Computed values

## (010) Cs₂PbZn₂S₄ surface (space group C2/m), 6.1 Å film
HSE06 results
electron affinity: 0.92 eV

## TiNb5 (space group Cmmm), (100) surface, 9.2 Å film
HSE06 results
work function: 4.69 eV

## UAu2Sn (space group R-3m), Cu substituting for Au, 1 in 16
LDA results
density of states within about 0.4 eV of the Fermi level: 1.867 states/eV per atom
net spin moment of the cell: 0.079 μB
largest spin moment on one atom: 1.919 μB

## MgCoO3 (space group R-3)
PBEsol+SOC results
largest spin moment on one atom: 0.706 μB
largest orbital moment on one atom, in size: 0.071 μB

## Al7P4SbAs2 (space group P1)
HSE06 results
calculated band gap: 2.03 eV

## Sr₂VPO₇ (space group Cm)
HSE06 results
calculated widest gap near the Fermi level: 5.119 eV
calculated gap between filled and empty levels: 5.119 eV

## Sc₂CrH₆ (space group Fm3̄m), Mn-for-Cr substitution (MnCr), 1 in 4
AM05 results
remark: doubtful
net spin moment of the cell: 0.051 μB
largest spin moment on one atom: 0.005 μB

## Ti3GeO8 (space group P2), neutral Ge-on-Ti antisite (site 3 of 3), 24-atom cell
HSE06 results
mean outward shift of the defect site's first shell of neighbours: -0.037 Å
largest shift of a host atom: 0.043 Å

## (112̄0) IrCo₂Ni surface (space group P6̄m2), 5.2 Å film
HSE03 results
calculated band gap: 0.00 eV

## AsP₅ (space group Cm)
sX-LDA results
calculated band gap: 0.55 eV

## Sc₂Rh₅CuB₂ (space group P4/mbm), neutral Cu antisite on the Rh site (CuRh) (4-fold site), 40-atom cell, from the pure elements
HSE06 results
remark: doubtful: it includes the strain energy of another functional's geometry
formation energy: 1.56 eV

## Sc₂GeTe (space group P6₃/mmc)
MS-PBEl results
density of states within about 0.2 eV of the Fermi level: 0.184 states/eV per atom

## La2Rh3PdSn2 (space group P3m1), In substituting for Sn (next to 3 Pd and 3 Rh), 1 in 8
r2SCAN results
lattice constant a: 4.553 Å
lattice constant c: 9.537 Å
mean distance from the doped site to its 6 nearest neighbours: 2.736 Å
change in volume per atom: -0.004 %

## CsAu₂P (space group Cmcm)
TPSS results
formation energy: -0.32 eV per atom

## Y4CS3 (space group I4/mmm), (100) surface, 5.4 Å film
HSE06 results
density of states within about 0.2 eV of the Fermi level: 0.329 states/eV per atom

## La3RhAg2In3 (space group P-62m)
r2SCAN results
formation energy: -0.60 eV per atom

## Al4N3P (space group Pm), neutral F interstitial, 32-atom cell
LDA results
remark: doubtful
net spin moment of the cell: 0.264 μB
largest spin moment on one atom: 0.054 μB

## CaLa4Y (space group P4/mmm), (110) surface, 10.4 Å film
r²SCAN+SOC results
work function: 2.77 eV

## Pt₄Se₇Te (space group P3m1), Cl-for-Se substitution (ClSe) (site 1 of 7), 1 in 21
HSE06+D3(BJ) results
remark: doubtful: it includes the strain energy of another functional's geometry
substitution energy: 0.79 eV

## KNaTlPO₄ (space group I4̄)
PBEsol results
formation energy: -1.97 eV per atom

## Ti₂NbGe₂ (space group P4/mbm)
BEEF-vdW results
calculated band gap: 0.00 eV

## In₄GaAlSb₆ (space group C2), Si-for-In substitution (SiIn) (site 2 of 4), 1 in 12
LDA results
density of states within about 0.4 eV of the Fermi level: 0.416 states/eV per atom

## (100) MgLaSn surface (space group I4/mmm), 6.8 Å film
HSE06 results
remark: doubtful
density of states within about 0.2 eV of the Fermi level: 0.727 states/eV per atom

## Ta₃MoAsP₃ (space group Amm2)
MGGAC results
density of states within about 0.4 eV of the Fermi level: 0.323 states/eV per atom